Relaxed structures from a DFT study of these cases:
- B on Si's site with added H near the interface of pseudomorphic Si0.75Ge0.25 on Si(001)
- B on Si's site near the interface of pseudomorphic Si0.75Ge0.25 on Si(001)

They can include metastable forms and reference structures, such as a clean host or a free molecule. Learned potentials proposed many of the starting structures, and made any amorphous part.

A periodic cell (BGe30HSi209), relaxed in r2SCAN:
241
Lattice="12.174 0 0 0 12.174 0 0 0 32.9198" pbc="T T T"
Si 7.914 0.6 0.691
Si 11.563 1.855 0.697
Si 3.037 3.034 0.715
Si 6.68 4.288 0.694
Ge 10.343 5.477 0.719
Si 1.828 6.686 0.713
Si 5.469 7.927 0.711
Ge 9.121 9.136 0.718
Ge 0.628 10.31 0.695
Si 4.268 11.566 0.718
Ge 0.012 0.027 2.092
Si 3.658 1.217 2.085
Ge 7.309 2.445 2.087
Si 10.968 3.636 2.111
Si 2.406 4.852 2.067
Si 6.105 6.11 2.061
Si 9.75 7.311 2.124
Si 1.229 8.482 2.113
Si 4.855 9.741 2.092
Si 8.472 10.98 2.092
Ge 4.247 5.501 3.445
Si 7.91 6.714 3.444
Si 1.861 0.614 3.473
Si 5.468 1.802 3.466
Si 9.162 3.033 3.482
Si 0.602 4.28 3.468
Si 11.579 7.899 3.483
Si 3.037 9.14 3.474
Si 6.669 10.357 3.466
Ge 10.305 11.572 3.502
Si 6.086 0.008 4.845
Si 3.611 7.324 4.849
Si 7.293 8.522 4.798
Si 10.97 9.714 4.837
Si 2.461 10.979 4.834
Si 9.719 1.248 4.899
Ge 1.208 2.438 4.876
Ge 4.868 3.631 4.882
Ge 8.532 4.882 4.859
Si 0.004 6.083 4.866
Si 7.885 0.647 6.229
Si 1.821 6.693 6.236
Ge 5.478 7.891 6.213
Ge 9.131 9.088 6.211
Ge 0.613 10.377 6.234
Si 4.258 11.622 6.207
Si 11.532 1.83 6.279
Si 3.029 3.055 6.289
Si 6.705 4.258 6.268
Si 10.38 5.469 6.26
Si 3.653 1.231 7.627
Si 7.301 2.446 7.628
Si 10.955 3.655 7.649
Si 2.426 4.884 7.63
Si 6.08 6.059 7.631
Si 9.717 7.255 7.624
Si 1.208 8.512 7.596
Ge 4.88 9.795 7.606
Ge 8.536 10.985 7.621
Si 12.165 0.035 7.659
Si 1.831 0.637 9
Si 5.474 1.861 8.988
Si 9.122 3.035 9.007
Si 0.613 4.271 9.01
Si 4.26 5.452 8.993
Si 7.902 6.652 8.985
Ge 11.548 7.928 9.005
Ge 3.005 9.168 9.013
Si 6.707 10.37 9.008
Si 10.362 11.589 9.042
Ge 6.115 0.038 10.39
Si 9.712 1.225 10.395
Si 1.25 2.457 10.372
Si 4.863 3.653 10.388
Si 8.484 4.846 10.368
Si 0.011 6.085 10.381
Ge 3.656 7.282 10.403
Ge 7.319 8.517 10.375
Si 10.947 9.77 10.418
Si 2.386 11.01 10.401
Ge 10.32 5.51 11.748
Si 7.924 0.652 11.823
Ge 11.585 1.802 11.754
Si 3.051 3.048 11.768
Si 6.685 4.244 11.764
Si 1.795 6.7 11.777
Si 5.492 7.905 11.783
Si 9.133 9.168 11.79
Si 0.602 10.356 11.774
Ge 4.228 11.624 11.796
Si 2.398 4.866 13.117
Si 6.13 6.089 13.128
Si 9.692 7.339 13.149
Si 1.227 8.536 13.128
Si 3.642 1.283 13.215
Si 7.275 2.464 13.193
Ge 10.956 3.659 13.188
Ge 4.881 9.734 13.186
Si 8.525 10.981 13.162
Si 0.008 12.143 13.172
Si 4.194 5.68 14.381
Si 1.827 0.588 14.521
Si 9.09 3.076 14.543
Si 0.643 4.251 14.543
Si 7.907 6.701 14.548
Ge 11.548 7.946 14.516
Si 3.011 9.134 14.542
Si 10.352 11.562 14.524
Si 6.727 10.375 14.558
Ge 5.437 1.954 14.69
H 4.57 4.449 15.349
Ge 9.738 1.23 15.917
Ge 1.305 2.434 15.94
Si 8.444 4.856 15.924
Ge 12.163 6.065 15.931
Si 3.631 7.341 15.932
Si 7.306 8.532 15.905
Si 10.944 9.773 15.926
Si 2.435 10.959 15.908
Si 6.089 12.172 15.931
B 4.955 3.435 16.128
Si 3.255 3.055 17.221
Si 6.552 4.172 17.195
Si 7.896 0.587 17.31
Si 11.597 1.837 17.306
Si 10.285 5.446 17.289
Si 1.843 6.676 17.31
Si 5.491 7.9 17.273
Si 9.13 9.122 17.279
Si 0.611 10.352 17.275
Si 4.267 11.544 17.279
Si 3.677 1.211 18.633
Si 7.29 2.435 18.631
Si 2.491 4.825 18.615
Si 6.074 6.032 18.598
Si 9.734 7.292 18.639
Si 1.223 8.52 18.641
Si 4.869 9.72 18.641
Si 0.007 12.17 18.65
Si 10.953 3.647 18.654
Si 8.521 10.938 18.653
Si 1.841 0.612 19.993
Si 5.489 1.807 20.012
Si 9.12 3.033 19.997
Si 0.636 4.251 19.974
Si 4.269 5.476 20.006
Si 7.896 6.669 19.974
Si 11.567 7.901 19.994
Si 3.045 9.124 20.007
Si 6.693 10.33 20.008
Si 10.351 11.554 20.004
Si 0.018 6.074 21.346
Si 9.734 1.208 21.359
Si 1.221 2.431 21.356
Si 4.875 3.643 21.362
Si 8.52 4.861 21.356
Si 3.654 7.297 21.367
Si 7.298 8.495 21.352
Si 10.96 9.726 21.361
Si 2.442 10.958 21.359
Si 6.093 12.158 21.372
Si 7.918 0.594 22.729
Si 11.565 1.821 22.714
Si 3.045 3.04 22.721
Si 6.699 4.251 22.724
Si 10.357 5.468 22.707
Si 1.828 6.69 22.724
Si 5.479 7.904 22.727
Si 9.128 9.113 22.714
Si 0.613 10.344 22.718
Si 4.263 11.558 22.728
Si 3.652 1.214 24.084
Si 7.307 2.425 24.085
Si 10.958 3.646 24.079
Si 2.436 4.864 24.085
Si 6.089 6.077 24.086
Si 9.746 7.291 24.076
Si 1.22 8.518 24.083
Si 4.872 9.731 24.087
Si 8.525 10.94 24.084
Si 0 12.17 24.079
Si 1.825 0.606 25.443
Si 5.479 1.82 25.445
Si 9.133 3.036 25.444
Si 0.608 4.257 25.444
Si 4.262 5.472 25.446
Si 7.919 6.686 25.442
Si 11.566 7.908 25.443
Si 3.045 9.126 25.445
Si 6.698 10.34 25.447
Si 10.35 11.557 25.444
Si 9.741 1.211 26.808
Si 1.217 2.433 26.807
Si 4.87 3.646 26.806
Si 8.522 4.86 26.807
Si 0 6.083 26.807
Si 3.653 7.299 26.805
Si 7.31 8.513 26.805
Si 10.959 9.734 26.807
Si 2.436 10.954 26.805
Si 6.087 12.168 26.807
Si 7.911 0.605 28.168
Si 11.567 1.825 28.171
Si 3.045 3.041 28.168
Si 6.694 4.254 28.169
Si 10.346 5.471 28.168
Si 1.827 6.694 28.167
Si 5.481 7.905 28.162
Si 9.132 9.128 28.169
Si 0.612 10.345 28.167
Si 4.259 11.563 28.169
Si 3.652 1.217 29.533
Si 7.3 2.429 29.534
Si 10.956 3.65 29.537
Si 2.437 4.87 29.529
Si 6.08 6.081 29.528
Si 9.735 7.298 29.526
Si 1.222 8.521 29.529
Si 4.873 9.732 29.522
Si 8.522 10.956 29.532
Si 0.005 12.172 29.529
Si 1.828 0.608 30.895
Si 5.474 1.826 30.903
Si 9.124 3.039 30.894
Si 0.615 4.263 30.893
Si 4.256 5.478 30.899
Si 7.903 6.695 30.886
Si 11.564 7.907 30.88
Si 3.054 9.124 30.89
Si 6.691 10.348 30.889
Si 10.351 11.572 30.887
Si 8.495 4.866 32.242
Si 0.019 6.096 32.249
Si 7.275 8.515 32.245
Si 10.953 9.735 32.224
Si 2.472 10.959 32.243
Si 9.742 1.218 32.262
Si 1.219 2.437 32.258
Si 4.857 3.653 32.266
Si 3.65 7.303 32.269
Si 6.086 12.17 32.261

A periodic cell (BGe30HSi209), relaxed in r2SCAN:
241
Lattice="12.174 0 0 0 12.174 0 0 0 32.9198" pbc="T T T"
Si 7.913 0.599 0.692
Si 11.561 1.853 0.698
Si 3.035 3.032 0.716
Si 6.678 4.287 0.694
Ge 10.341 5.474 0.72
Si 1.827 6.685 0.713
Si 5.467 7.926 0.711
Ge 9.119 9.135 0.718
Ge 0.626 10.309 0.695
Si 4.267 11.565 0.719
Ge 0.009 0.025 2.094
Si 3.655 1.214 2.086
Ge 7.305 2.442 2.088
Si 10.963 3.632 2.112
Si 2.402 4.85 2.067
Si 6.101 6.108 2.061
Si 9.746 7.308 2.124
Si 1.226 8.48 2.113
Si 4.853 9.738 2.093
Si 8.469 10.977 2.093
Ge 4.244 5.496 3.445
Si 7.906 6.709 3.444
Si 1.858 0.609 3.475
Si 5.465 1.796 3.468
Si 9.157 3.027 3.484
Si 0.598 4.274 3.467
Si 11.575 7.894 3.482
Si 3.034 9.136 3.473
Si 6.667 10.351 3.468
Ge 10.302 11.566 3.503
Si 6.081 0 4.847
Si 3.606 7.318 4.848
Si 7.289 8.515 4.8
Si 10.966 9.708 4.837
Si 2.457 10.972 4.835
Si 9.712 1.239 4.902
Ge 1.202 2.433 4.876
Ge 4.862 3.625 4.882
Ge 8.524 4.876 4.859
Si 12.172 6.077 4.864
Si 7.879 0.634 6.235
Si 1.816 6.683 6.233
Ge 5.472 7.883 6.213
Ge 9.129 9.079 6.213
Ge 0.609 10.366 6.235
Si 4.254 11.612 6.21
Si 11.526 1.823 6.277
Si 3.023 3.048 6.29
Si 6.699 4.25 6.269
Si 10.373 5.463 6.258
Si 3.646 1.222 7.627
Si 7.292 2.436 7.628
Si 10.946 3.648 7.644
Si 2.421 4.876 7.631
Si 6.07 6.05 7.632
Si 9.714 7.246 7.628
Si 1.203 8.497 7.595
Ge 4.874 9.783 7.611
Ge 8.525 10.967 7.63
Si 12.157 0.025 7.654
Si 1.821 0.625 8.994
Si 5.465 1.851 8.989
Si 9.114 3.028 9.004
Si 0.601 4.264 9.004
Si 4.253 5.441 8.997
Si 7.893 6.647 8.982
Ge 11.548 7.911 9.011
Ge 3 9.142 9.013
Si 6.698 10.343 9.022
Si 10.356 11.577 9.04
Ge 6.106 0.023 10.387
Si 9.703 1.215 10.389
Si 1.237 2.449 10.358
Si 4.854 3.641 10.392
Si 8.472 4.841 10.359
Si 0.02 6.071 10.394
Ge 3.652 7.264 10.419
Ge 7.294 8.485 10.401
Si 10.941 9.757 10.416
Si 2.371 10.987 10.384
Ge 11.576 1.793 11.746
Ge 10.306 5.508 11.734
Si 7.915 0.645 11.819
Si 3.025 3.044 11.758
Si 6.677 4.256 11.761
Si 1.807 6.661 11.804
Si 5.481 7.844 11.831
Si 9.123 9.161 11.784
Si 0.599 10.335 11.772
Ge 4.214 11.58 11.775
Si 9.685 7.336 13.141
Si 1.235 8.516 13.127
Si 3.604 1.245 13.158
Si 7.251 2.466 13.171
Ge 10.935 3.656 13.171
Si 2.445 4.848 13.159
Si 6.046 6.014 13.205
Ge 4.871 9.708 13.186
Si 8.512 10.975 13.156
Si 12.172 12.128 13.159
Si 1.819 0.556 14.508
Si 9.072 3.064 14.528
Si 0.632 4.241 14.511
Si 7.879 6.72 14.52
Ge 11.546 7.94 14.508
Si 10.343 11.555 14.513
Ge 5.368 1.976 14.612
Si 4.259 5.299 14.613
Si 3.026 9.067 14.555
Si 6.708 10.396 14.552
B 4.607 3.605 15.735
Si 6.052 0.045 15.903
Ge 9.728 1.228 15.905
Ge 1.25 2.413 15.905
Si 8.559 4.915 15.88
Ge 0.036 6.069 15.918
Si 3.67 7.225 15.887
Si 7.304 8.55 15.898
Si 10.946 9.772 15.918
Si 2.439 10.923 15.892
H 5.67 3.968 16.454
Si 3.193 3.095 17.137
Si 5.475 7.923 17.244
Si 7.879 0.594 17.279
Si 11.575 1.832 17.301
Si 10.354 5.477 17.299
Si 1.874 6.703 17.303
Si 9.129 9.136 17.271
Si 0.611 10.358 17.267
Si 4.255 11.559 17.263
Si 6.898 4.344 17.422
Si 0.009 0.003 18.642
Si 3.672 1.26 18.572
Si 2.483 4.839 18.593
Si 9.749 7.317 18.638
Si 1.227 8.534 18.633
Si 4.867 9.738 18.626
Si 8.516 10.955 18.642
Si 7.323 2.406 18.672
Si 10.968 3.652 18.653
Si 6.085 6.145 18.671
Si 1.853 0.639 19.966
Si 5.466 1.828 19.998
Si 9.152 3.046 20.022
Si 0.648 4.26 19.977
Si 4.26 5.476 20.004
Si 7.936 6.714 20.018
Si 11.579 7.919 19.996
Si 3.048 9.141 19.998
Si 6.691 10.344 19.997
Si 10.352 11.565 19.996
Si 0.022 6.085 21.344
Si 2.449 10.982 21.342
Si 6.089 0.002 21.356
Si 9.749 1.21 21.371
Si 1.229 2.439 21.353
Si 4.878 3.656 21.365
Si 8.529 4.875 21.37
Si 3.655 7.311 21.358
Si 7.309 8.535 21.374
Si 10.963 9.742 21.359
Si 7.915 0.608 22.722
Si 11.579 1.83 22.721
Si 3.048 3.05 22.722
Si 6.703 4.263 22.728
Si 10.368 5.48 22.715
Si 1.832 6.702 22.721
Si 5.48 7.914 22.724
Si 9.141 9.137 22.728
Si 0.621 10.364 22.708
Si 4.266 11.573 22.721
Si 0.007 0.004 24.083
Si 3.657 1.223 24.084
Si 7.31 2.434 24.086
Si 10.965 3.655 24.082
Si 2.439 4.875 24.083
Si 6.091 6.09 24.086
Si 9.751 7.304 24.08
Si 1.223 8.534 24.075
Si 4.873 9.744 24.082
Si 8.526 10.96 24.089
Si 1.831 0.615 25.446
Si 5.482 1.828 25.445
Si 9.137 3.044 25.444
Si 0.614 4.266 25.446
Si 4.264 5.481 25.446
Si 7.922 6.696 25.442
Si 11.573 7.921 25.442
Si 3.047 9.137 25.442
Si 6.698 10.349 25.446
Si 10.354 11.572 25.447
Si 6.087 0.001 26.808
Si 9.744 1.222 26.811
Si 1.221 2.441 26.809
Si 4.872 3.653 26.806
Si 8.523 4.868 26.806
Si 0.003 6.093 26.806
Si 3.654 7.309 26.802
Si 7.31 8.521 26.804
Si 10.96 9.743 26.807
Si 2.438 10.962 26.806
Si 7.912 0.61 28.168
Si 11.57 1.832 28.173
Si 3.048 3.047 28.17
Si 6.696 4.26 28.169
Si 10.348 5.478 28.167
Si 1.83 6.701 28.167
Si 5.482 7.912 28.161
Si 9.133 9.134 28.169
Si 0.613 10.352 28.167
Si 4.261 11.568 28.171
Si 0.006 0.003 29.529
Si 3.653 1.222 29.535
Si 7.3 2.433 29.534
Si 10.957 3.656 29.538
Si 2.437 4.875 29.529
Si 6.08 6.085 29.528
Si 9.734 7.303 29.526
Si 1.221 8.526 29.53
Si 4.874 9.736 29.523
Si 8.522 10.961 29.532
Si 1.828 0.61 30.896
Si 5.475 1.828 30.904
Si 9.125 3.041 30.894
Si 0.616 4.266 30.894
Si 4.256 5.481 30.9
Si 7.903 6.697 30.885
Si 11.563 7.909 30.88
Si 3.054 9.126 30.89
Si 6.691 10.35 30.89
Si 10.351 11.574 30.888
Si 8.493 4.867 32.242
Si 0.016 6.098 32.25
Si 7.274 8.516 32.246
Si 10.951 9.736 32.225
Si 2.471 10.96 32.244
Si 9.741 1.219 32.263
Si 1.218 2.438 32.258
Si 4.855 3.654 32.267
Si 3.648 7.305 32.269
Si 6.085 12.171 32.262

A periodic cell (BGe30HSi209), relaxed in r2SCAN:
241
Lattice="12.174 0 0 0 12.174 0 0 0 32.9198" pbc="T T T"
Si 7.907 0.599 0.69
Si 11.555 1.854 0.696
Si 3.029 3.032 0.713
Si 6.672 4.287 0.691
Ge 10.335 5.475 0.717
Si 1.82 6.685 0.71
Si 5.461 7.926 0.707
Ge 9.114 9.135 0.715
Ge 0.62 10.31 0.693
Si 4.261 11.565 0.717
Ge 0.005 0.025 2.092
Si 3.651 1.215 2.084
Ge 7.301 2.443 2.087
Si 10.96 3.633 2.111
Si 2.398 4.85 2.064
Si 6.097 6.108 2.058
Si 9.742 7.309 2.122
Si 1.222 8.48 2.111
Si 4.85 9.738 2.091
Si 8.467 10.978 2.09
Ge 4.241 5.495 3.442
Si 7.903 6.708 3.442
Si 1.856 0.608 3.473
Si 5.462 1.796 3.466
Si 9.154 3.026 3.483
Si 0.595 4.275 3.466
Si 11.573 7.893 3.481
Si 3.032 9.135 3.471
Si 6.666 10.349 3.465
Ge 10.3 11.566 3.502
Si 3.604 7.317 4.845
Si 7.29 8.512 4.799
Si 10.966 9.707 4.836
Si 2.457 10.972 4.833
Si 6.083 12.172 4.842
Si 9.712 1.24 4.902
Ge 1.202 2.433 4.875
Ge 4.861 3.625 4.88
Ge 8.524 4.876 4.859
Si 12.172 6.078 4.865
Si 7.878 0.631 6.234
Si 1.817 6.685 6.236
Ge 5.472 7.878 6.21
Ge 9.131 9.073 6.212
Ge 0.611 10.363 6.234
Si 4.259 11.608 6.205
Si 11.528 1.822 6.278
Si 3.023 3.048 6.289
Si 6.699 4.249 6.268
Si 10.374 5.462 6.259
Si 3.656 1.22 7.619
Si 7.293 2.434 7.627
Si 10.952 3.648 7.646
Si 2.424 4.877 7.632
Si 6.072 6.048 7.632
Si 9.721 7.244 7.633
Si 1.207 8.5 7.601
Ge 4.872 9.776 7.607
Ge 8.525 10.962 7.625
Si 12.163 0.024 7.654
Si 1.838 0.618 8.985
Si 5.468 1.853 8.992
Si 9.117 3.025 9
Si 0.608 4.264 9.009
Si 4.256 5.441 9.001
Si 7.896 6.646 8.982
Ge 11.557 7.905 9.021
Ge 3.004 9.146 9.023
Si 6.697 10.332 9.014
Si 10.359 11.567 9.033
Si 1.274 2.445 10.344
Ge 6.095 0.009 10.373
Si 9.708 1.207 10.377
Si 4.857 3.644 10.401
Si 8.476 4.838 10.356
Si 0.036 6.068 10.412
Ge 3.652 7.262 10.423
Ge 7.293 8.479 10.403
Si 10.945 9.755 10.42
Si 2.382 10.995 10.396
Ge 11.615 1.752 11.7
Ge 10.305 5.506 11.735
Si 7.914 0.615 11.792
Si 3.036 3.051 11.781
Si 6.684 4.271 11.766
Si 1.827 6.647 11.831
Si 5.479 7.844 11.833
Si 9.125 9.15 11.785
Si 0.605 10.329 11.774
Ge 4.22 11.601 11.8
Si 7.202 2.429 13.132
Ge 11.023 3.634 13.104
Si 1.241 8.513 13.13
Si 3.637 1.275 13.2
Si 2.49 4.85 13.21
Si 6.034 6.021 13.222
Si 9.693 7.333 13.156
Ge 4.866 9.71 13.188
Si 8.512 10.966 13.157
Si 0.016 12.123 13.165
Si 9.179 2.78 14.304
Si 1.832 0.569 14.519
Si 0.652 4.233 14.53
Si 7.852 6.785 14.518
Ge 11.552 7.939 14.512
Si 10.354 11.53 14.509
Si 3.022 9.072 14.561
Si 6.695 10.419 14.552
Ge 5.384 2.036 14.694
Si 4.31 5.281 14.695
H 8.962 4.136 15.092
Si 6.049 0.056 15.908
Ge 9.745 1.175 15.947
Ge 1.303 2.426 15.931
B 4.843 3.704 15.927
Ge 12.166 6.057 15.919
Si 3.654 7.232 15.893
Si 7.265 8.59 15.917
Si 10.942 9.759 15.927
Si 2.437 10.928 15.898
Si 8.324 5.154 16.137
Si 3.268 3.13 17.146
Si 6.427 4.204 17.158
Si 7.852 0.61 17.303
Si 11.6 1.855 17.304
Si 10.314 5.504 17.343
Si 1.846 6.696 17.303
Si 5.444 7.924 17.267
Si 9.111 9.149 17.276
Si 0.604 10.366 17.271
Si 4.248 11.572 17.271
Si 12.169 0.011 18.647
Si 3.662 1.274 18.581
Si 7.252 2.483 18.596
Si 2.468 4.839 18.6
Si 6.054 6.073 18.6
Si 1.211 8.535 18.633
Si 4.851 9.749 18.634
Si 8.502 10.967 18.649
Si 10.933 3.655 18.661
Si 9.724 7.347 18.672
Si 1.84 0.648 19.966
Si 5.466 1.829 19.988
Si 9.084 3.057 19.982
Si 0.624 4.266 19.972
Si 4.245 5.493 19.998
Si 7.879 6.689 19.981
Si 11.568 7.936 20.009
Si 3.031 9.147 20
Si 6.675 10.349 20.001
Si 10.336 11.577 19.999
Si 9.71 1.231 21.348
Si 1.206 2.447 21.35
Si 0.004 6.09 21.344
Si 2.43 10.989 21.341
Si 6.076 0.009 21.357
Si 4.86 3.66 21.351
Si 8.505 4.879 21.355
Si 3.639 7.318 21.36
Si 7.282 8.518 21.353
Si 10.947 9.757 21.367
Si 7.899 0.612 22.72
Si 11.547 1.84 22.704
Si 3.032 3.056 22.713
Si 6.682 4.266 22.718
Si 10.344 5.484 22.704
Si 1.816 6.707 22.719
Si 5.463 7.92 22.723
Si 9.114 9.131 22.713
Si 0.605 10.373 22.712
Si 4.25 11.578 22.717
Si 12.157 0.017 24.075
Si 3.639 1.23 24.077
Si 7.293 2.44 24.08
Si 10.945 3.661 24.075
Si 2.424 4.879 24.079
Si 6.075 6.092 24.081
Si 9.733 7.307 24.072
Si 1.207 8.539 24.073
Si 4.857 9.751 24.079
Si 8.509 10.959 24.079
Si 1.811 0.622 25.438
Si 5.466 1.832 25.44
Si 9.12 3.048 25.439
Si 0.597 4.27 25.439
Si 4.25 5.484 25.442
Si 7.907 6.698 25.437
Si 11.555 7.923 25.436
Si 3.032 9.141 25.439
Si 6.683 10.354 25.442
Si 10.336 11.572 25.439
Si 6.073 0.006 26.803
Si 9.728 1.224 26.804
Si 1.206 2.446 26.804
Si 4.859 3.657 26.802
Si 8.51 4.872 26.803
Si 12.163 6.096 26.801
Si 3.641 7.312 26.799
Si 7.297 8.525 26.799
Si 10.946 9.746 26.802
Si 2.422 10.968 26.799
Si 7.899 0.613 28.164
Si 11.556 1.834 28.167
Si 3.035 3.05 28.166
Si 6.683 4.262 28.166
Si 10.336 5.48 28.163
Si 1.817 6.703 28.162
Si 5.47 7.914 28.158
Si 9.12 9.137 28.164
Si 0.6 10.354 28.162
Si 4.247 11.572 28.165
Si 12.168 0.006 29.525
Si 3.642 1.225 29.531
Si 7.289 2.436 29.53
Si 10.946 3.658 29.534
Si 2.426 4.878 29.525
Si 6.069 6.088 29.524
Si 9.724 7.305 29.522
Si 1.211 8.529 29.525
Si 4.862 9.739 29.518
Si 8.511 10.964 29.528
Si 1.818 0.611 30.893
Si 5.465 1.829 30.9
Si 9.116 3.043 30.891
Si 0.606 4.267 30.89
Si 4.247 5.482 30.896
Si 7.894 6.699 30.882
Si 11.554 7.91 30.876
Si 3.044 9.128 30.886
Si 6.682 10.352 30.886
Si 10.342 11.576 30.884
Si 8.486 4.869 32.239
Si 0.009 6.099 32.246
Si 7.267 8.518 32.242
Si 10.945 9.737 32.221
Si 2.464 10.962 32.241
Si 6.077 -0.001 32.259
Si 9.734 1.221 32.26
Si 1.21 2.439 32.255
Si 4.848 3.655 32.264
Si 3.64 7.306 32.266
